r2SCAN+rVV10 predicts that tetrakis(dimethylamido)hafnium adsorbed on a full inhibitor layer of benzotriazole (bound by benzotriazole → C6H4N3* + ½ H2; 4.7 per nm²), less one molecule per cell, on bare Cu(111) (1.48 nm² cell) (remark: not checked against measurements) has a molecular ΔE<sub>ads</sub> (negative for binding) of -0.66 eV.

optB88-vdW//r2SCAN+rVV10 predicts that H2O adsorbed on a full inhibitor layer of acetic acid (bound by AcOH + NH2* → C2H3O2* + NH3; 4.3 per nm²) on a-Si<sub>3</sub>N<sub>4</sub> surface bearing 4.3 NH<sub>2</sub> groups and 4.3 NH groups per nm² (1.16 nm² cell) (remark: r2SCAN+rVV10 missed its lab check on layers' densities and losses; one patch of a glass that a learned potential made; the slab has a lower form) has a molecular ΔE<sub>ads</sub> (negative for binding) of -0.63 eV.